DFT results

rev-vdW-DF2 gives Y2PbBr4Cl4 in #12 a minimum optical phonon frequency at q = 0 of 24 cm-1 and an ω_max(Γ) without LO-TO splitting of 266 cm-1.
r²SCAN+rVV10 predicts that Al2BaTe4 in #97 has a minimum optical phonon frequency at q = 0 of 29 cm-1 and a highest zone-centre phonon wavenumber with the longitudinal-optical (LO) correction of 353 cm-1.
r²SCAN+rVV10 predicts that ZnLi4As2 in #160 has a minimum optical phonon frequency at q = 0 of 89 cm-1 and a highest zone-centre phonon wavenumber with the longitudinal-optical (LO) correction of 481 cm-1.
DFT (r2SCAN) predicts that Ga3Er5 in #193 has a minimum optical phonon frequency at q = 0 of -38 cm-1 and an ω_max(Γ) without LO-TO splitting of 172 cm-1.
r²SCAN+rVV10 gives NaScS2O8 in #146 a minimum optical phonon frequency at q = 0 of 34 cm-1 and a highest zone-centre phonon wavenumber with the longitudinal-optical (LO) correction of 1354 cm-1.
r²SCAN+rVV10 predicts that LiScS2 in R-3m has a minimum optical phonon frequency at q = 0 of 191 cm-1 and a highest zone-centre phonon wavenumber with the longitudinal-optical (LO) correction of 409 cm-1.
r²SCAN+rVV10 gives MgZnSi2O6 in R-3 a minimum optical phonon frequency at q = 0 of 60 cm-1 and a highest zone-centre phonon wavenumber with the longitudinal-optical (LO) correction of 1134 cm-1.
r²SCAN+rVV10 predicts that Ga2TeS2 in #109 has a minimum optical phonon frequency at q = 0 of 55 cm-1 and a highest zone-centre phonon wavenumber with the longitudinal-optical (LO) correction of 392 cm-1.
r²SCAN+rVV10 gives Tl2SnCl6 in Fm-3m a minimum optical phonon frequency at q = 0 of 17 cm-1, a highest zone-centre phonon wavenumber with the longitudinal-optical (LO) correction of 332 cm-1 and a polar coupling factor 1/ε(∞) − 1/ε(0) of 0.212.
r²SCAN+rVV10 predicts that Be2NaRbF6 in #1 has a minimum optical phonon frequency at q = 0 of 62 cm-1 and a highest zone-centre phonon wavenumber with the longitudinal-optical (LO) correction of 1003 cm-1.
r²SCAN+rVV10 gives SnZnSe2 in #160 a minimum optical phonon frequency at q = 0 of 39 cm-1 and a highest phonon frequency of 230 cm-1.
r²SCAN+D4 gives Sb(TeO3)F in P21 a minimum optical phonon frequency at q = 0 of 64 cm-1, a highest zone-centre phonon wavenumber with the longitudinal-optical (LO) correction of 827 cm-1 and a lowest principal static relative permittivity of 12.47.
r²SCAN+D4 gives ZrCl3 in #193 a minimum optical phonon frequency at q = 0 of -99 cm-1 and an ω_max(Γ) without LO-TO splitting of 323 cm-1.
r²SCAN+rVV10 gives KAg2P in P4/nmm a minimum optical phonon frequency at q = 0 of 42 cm-1 and a highest zone-centre phonon wavenumber with the longitudinal-optical (LO) correction of 313 cm-1.
r²SCAN+rVV10 gives Li3LuF6 in C2 a minimum optical phonon frequency at q = 0 of 60 cm-1 and a highest zone-centre phonon wavenumber with the longitudinal-optical (LO) correction of 639 cm-1.
r²SCAN+D4 gives BiOBr2 in #12 a minimum optical phonon frequency at q = 0 of 25 cm-1 and a highest zone-centre phonon wavenumber with the longitudinal-optical (LO) correction of 522 cm-1.
r²SCAN+rVV10 gives SnBrF in #64 a minimum optical phonon frequency at q = 0 of 26 cm-1, a highest zone-centre phonon wavenumber with the longitudinal-optical (LO) correction of 418 cm-1 and a lowest principal static relative permittivity of 14.62.
r²SCAN+rVV10 gives Nb2PbCCl2 in #164 a minimum optical phonon frequency at q = 0 of -17 cm-1 and an ω_max(Γ) without LO-TO splitting of 693 cm-1.
DFT (r2SCAN) gives HfScN2 in #166 a minimum optical phonon frequency at q = 0 of 182 cm-1 and an ω_max(Γ) without LO-TO splitting of 593 cm-1.
r²SCAN+rVV10 gives PdLiKAs2 in #63 a minimum optical phonon frequency at q = 0 of 62 cm-1 and a highest zone-centre phonon wavenumber with the longitudinal-optical (LO) correction of 317 cm-1.
r²SCAN+rVV10 gives In6LuP7S28 in #82 a minimum optical phonon frequency at q = 0 of 18 cm-1, a highest zone-centre phonon wavenumber with the longitudinal-optical (LO) correction of 577 cm-1 and an average frequency of the IR-active modes of 70 cm-1.
r²SCAN+rVV10 gives CuAu-ordered InGaP2 in P-4m2 a minimum optical phonon frequency at q = 0 of 83 cm-1 and a highest zone-centre phonon wavenumber with the longitudinal-optical (LO) correction of 371 cm-1.
r²SCAN+rVV10 gives AlCdCl4 in #12 a minimum optical phonon frequency at q = 0 of -39 cm-1 and a highest zone-centre phonon wavenumber with the longitudinal-optical (LO) correction of 560 cm-1.
r²SCAN+rVV10 gives Pt2KSe3 in #166 a minimum optical phonon frequency at q = 0 of 53 cm-1 and a highest zone-centre phonon wavenumber with the longitudinal-optical (LO) correction of 232 cm-1.